Formula & Space group & System & Functional & Remark & Result \\
\hline
Al1 As4 In3 & P-43m & substitutional Br impurity at the As site, alloy with an ordered atomic arrangement & HSE06 + a hydrogenic model with r2SCAN's band mass & spin-orbit coupling matters here, and is left out & transition level above valence band (+2/+1) 1.02 eV; transition level below conduction band (+2/+1) 0.02 eV; transition level above valence band (+1/0) 1.04 eV; transition level below conduction band (+1/0) 0.00 eV \\
zinc-blende SiGe & F-43m & vacancy of Si next to interstitial O, an ordered alloy, net spin 0 μB at charge 0 and 1 μB at charge -1 & r2SCAN & the same atoms are lower as another defect; this method missed its lab check & transition level above valence band (0/-1) 0.33 eV; transition level below conduction band (0/-1) 0.45 eV \\
stibnite antimony(III) sulfide & - & substitutional vanadium impurity at the Sb site, 4c Wyckoff site, 5 S neighbors, mean distance 2.70 Å & G0W0 from r2SCAN + r2SCAN+rVV10 relaxation energies & less sure for a partly filled d or f shell; not converged with the cell's size; not checked against measurements & transition level above valence band (+2/+1) 0.66 eV \\
interstitial Se inside the layer in free-standing monolayer 2H-WSe2 & - & - & HSE06 & the same atoms are lower as another defect; such values missed their lab check & transition level above valence band (+1/0) 0.69 eV \\
macedonite (lead titanium oxide) & - & substitutional Li impurity at the Pb site & HSE06 + a hydrogenic model with r2SCAN's band mass & the host's gap is unsure; not checked against measurements & transition level above valence band (0/-1) 0.00 eV; transition level below conduction band (0/-1) 3.12 eV \\
1T-HfS2 & P-3m1 & Mo on Hf's site & r2SCAN+rVV10 with HSE06 band edges & less sure for a partly filled d or f shell; a charge may not be stable & transition level above valence band (+2/+1) 0.28 eV; transition level below conduction band (+2/+1) 1.58 eV; transition level above valence band (+1/0) 0.43 eV; transition level below conduction band (+1/0) 1.42 eV \\
α-AlF3 & R-3c & Ca on Al's site & r2SCAN with HSE06 band edges + a polaron self-interaction correction & the host's gap may be too narrow; this method missed its lab check & transition level above valence band (0/-1) 3.06 eV; transition level below conduction band (0/-1) 7.46 eV \\
additional indium atom in the amorphous Zr₂Al₂O₇ matrix & - & ensemble mean over amorphous models, lowest-energy site in each & r2SCAN & not checked against measurements; a learned potential made the glass & transition level above valence band (+3/+1) 2.51 eV \\